Crystal, Symmetry, System, Theory, Remark, Relaxed cleavage energy (sum over both faces) [J m⁻²]
Co, "P6₃/mmc, hexagonal", "cleavage along a (0001) plane doped with Cu at Co sites, 4.78 Cu per nm² or 1 per 4 primitive cells of the plane, neutral cell, cut between atomic planes 1.98 Å apart", r²SCAN on rescaled PBEsol geometries, not checked against measurements, 4.19
Cu, "Fm3̄m, cubic", "cleavage along a (111) plane doped with Ca at Cu sites, 4.52 Ca per nm² or 1 per 4 primitive cells of the plane, neutral cell, cut between atomic planes 2.06 Å apart", r²SCAN+rVV10 on r²SCAN geometries, not checked against measurements, 1.668
Al, "Fm3̄m, cubic", "cleavage along a (111) plane doped with Pt at Al sites, 3.63 Pt per nm² or 1 per 4 primitive cells of the plane, neutral cell, cut between atomic planes 2.30 Å apart", RPBE on rescaled r²SCAN geometries, not checked against measurements, 1.503
Ru, "P6₃/mmc, hexagonal", "decohesion at a (0001) layer of interstitial hydrogen atoms, 31.58 H per nm² or 2 per primitive cell of the plane, neutral cell, cut between atomic planes 2.13 Å apart", r²SCAN, not checked against measurements, 0.731